ErB2C in Pmma / PET-OMat-S (machine-learned potential) / volume 10.9 Å³/atom
CdAs2 in I4122, (100) in-plane biaxial strain of +0.8% / DFT-r2SCAN / volume 25.6 Å³/atom
Ti4FeAu3 in P4/mmm, +1.5% biaxial strain in the (110) plane / DFT-r2SCAN / density of states within about 0.2 eV of the Fermi level 1.052 states/eV per atom / energy relative to the unstrained cell 3.626 meV/atom / mean in-plane stress, positive in tension 2.615 GPa
Ta2W3Mo2 in R-3m, +1% biaxial strain in the (0001) plane / DFT-PBEsol / density of states within about 0.2 eV of the Fermi level 0.417 states/eV per atom / energy relative to the unstrained cell 4.207 meV/atom / mean in-plane stress, positive in tension 4.168 GPa
K2ScAlF4Cl4 in I4/mmm / DFT-HSE06 / volume 20.5 Å³/atom
CoAgCu5 in R3m / SevenNet-0 (machine-learned potential) / shear modulus (Hill average) 38.21 GPa / Young's modulus (Hill average) 104.1 GPa / elastic constant C11 197.6 GPa / elastic constant C12 113.0 GPa / elastic constant C13 76.40 GPa / elastic constant C33 206.2 GPa
MnNiSi4 in P4/mmm / PET-OMat-S (machine-learned potential) / volume 13.0 Å³/atom
Ag8Ni in I4/mmm, +3% biaxial strain in the (001) plane, other dimensions held / DFT-HSE06 (remark: doubtful) / density of states within about 0.2 eV of the Fermi level 0.250 states/eV per atom
AgBaOH in P4/nmm / DFT-r2SCAN / energy of formation -1.24 eV/atom
C9H11NO3 in P1, 1 GPa / rVV10 (remark: without LO-TO splitting) / top optical phonon 3244 cm-1
Ta2Nb4As3P3 in Cm / SOGGA (remark: doubtful: it includes the strain energy of another functional's geometry) / energy of formation -0.90 eV/atom
NaRuS3 in R-3 / DFT-r2SCAN / density 3.504 g/cm³ / mean distance to the nearest neighbour 2.451 Å / lattice constant a 6.262 Å / lattice constant c 18.44 Å / mean distance from the Na site to its 7 nearest neighbours 3.090 Å
BaPbMnO4 in Fmm2, cell parameters taken from BaCaMnO4 / DFT-HSE06 / net moment 0.00 μB/atom
Cs2RuF6 in P-3m1 / BLYP / net moment 0.22 μB/atom
Pd3Al in I4/mmm / PET-OMAD-S (machine-learned potential) / shear modulus (Hill average) 45.15 GPa / Young's modulus (Hill average) 124.8 GPa / elastic constant C11 199.2 GPa / elastic constant C12 159.3 GPa / elastic constant C13 165.8 GPa / elastic constant C33 214.4 GPa
TiV4Cr in F-43m / PET-OMat-S (machine-learned potential) (remark: without LO-TO splitting) / top optical phonon 393 cm-1